DFT results

Within PBE+D3(BJ), a 2D sheet of WSeTe in Pnma (thickness of 2 layers) is found to have an electron affinity of 3.67 eV.